| Compound | Case | Method | Remark | Energetically favoured charge state with EF at the top of the Al0.25Ga0.75N valence band [e] | Stable charge state for the Fermi level at the Al0.25Ga0.75N conduction band minimum [e] |
|---|---|---|---|---|---|
| H interstitial at Si3N4/polar Al0.25Ga0.75N interfaces | 2.0 Å into the amorphous Si3N4 from interface 2, the N face, (000-1), of Al0.25Ga0.75N against Si3N4, bonded to 1 N at charge +1, bonded to 1 N at charge -1 | TASK | one site in one model; shallow levels aren't counted; includes a wider rearrangement of the stack; the defect moves or rebonds away from this site; the H stays a proton, with its electrons on the stack's own atoms | 1 | -1 |
| H interstitial at SiO2/polar Al0.25Ga0.75N interfaces | 3.6 Å into the amorphous SiO2 from interface 1, the metal face, (0001), of Al0.25Ga0.75N against SiO2, bonded to 1 O at charge +1, bonded to 1 Si at charge -1 | r2SCAN | one site in one model; shallow levels aren't counted; the defect moves or rebonds away from this site; its depth differs with its charge | 1 | -1 |